First-principles data

According to r²SCAN + spin-orbit coupling, Cs2SnAs2 (Ibam) (remark: The undoped crystal's own electrons and holes change the coefficient by 10 μV/K or more up to 10¹⁸ per cm³ at 900 K, and the second set's often at heavier doping and lower temperature too. Those values hang on the gap, and on giving electrons and holes the same relaxation time. r2SCAN usually makes a gap too narrow. HSE06 gives these bands a gap of 1.68 eV) has a undoped Seebeck coefficient (900 K) of -279 μV/K. According to r²SCAN, CsIO3 (Pmn2_1) has a mean phonon frequency (Cs) of 62 cm-1, a mean phonon frequency (I) of 188 cm-1 and a mean phonon frequency (O) of 372 cm-1. According to HSE06 + spin-orbit coupling, Zr2Pd2InSb (I-42d) has a undoped Seebeck coefficient (300 K) of -390 μV/K, a undoped Seebeck coefficient (600 K) of -232 μV/K and a undoped Seebeck coefficient (900 K) of -185 μV/K. At the r²SCAN + spin-orbit coupling level, ordered In0.5Al0.5Sb (R3m) (remark: The undoped crystal's own electrons and holes change the coefficient by 10 μV/K or more up to 10¹⁸ per cm³ at 900 K, and the second set's often at heavier doping and lower temperature too. Those values hang on the gap, and on giving electrons and holes the same relaxation time. r2SCAN usually makes a gap too narrow. HSE06 gives these bands a gap of 0.91 eV) shows a undoped conductivity over relaxation time (a, 600 K) of 0.0032 ×10¹⁸ per Ω m s, a undoped conductivity over relaxation time (a, 900 K) of 0.074 ×10¹⁸ per Ω m s, a undoped conductivity over relaxation time (c, 600 K) of 0.0023 ×10¹⁸ per Ω m s and a undoped conductivity over relaxation time (c, 900 K) of 0.055 ×10¹⁸ per Ω m s.